Simulation summary

Within r²SCAN+rVV10, a single Ru adatom on two layers of pseudomorphic Nb on W(110) (remark: the added element's arrangement is assumed) is found to have a nearest-neighbor Nb distance at the saddle point of the minimum-barrier hop of 2.35 Å, a height above the topmost atom of the clean surface at the saddle point of the lowest-barrier hop of 1.77 Å, a QTAIM (Bader) charge at the saddle point of the lowest-barrier hop of -0.84 e and an unsigned Hirshfeld spin moment of the adatom in the transition state for the easiest hop of 0.00 μ_B.
one adsorbed Ru atom on an Nb(110) substrate was studied in r²SCAN+rVV10, where its minimum adatom–Nb distance in the ground-state adsorption geometry equals 2.38 Å, its vertical adatom height in the most favourable adsorption site, referenced to the clean surface's outermost atom equals 1.69 Å, its Bader charge at the most stable site equals -0.93 e and its abs(ms) of the adatom from Hirshfeld partitioning, lowest-energy adsorption site equals 0.00 μ_B.
Within r²SCAN+rVV10, Nb/Nb(1 ML)/Ta(110) with the overlayer pseudomorphic, single adatom (remark: functionals disagree on its spin; the added element's arrangement is assumed) is found to have a nearest-neighbor Nb distance at the saddle point of the minimum-barrier hop of 2.47 Å, a height above the topmost atom of the clean surface at the saddle point of the lowest-barrier hop of 1.87 Å, a QTAIM (Bader) charge at the saddle point of the lowest-barrier hop of -0.06 e and an unsigned Hirshfeld spin moment of the adatom in the transition state for the easiest hop of 1.30 μ_B.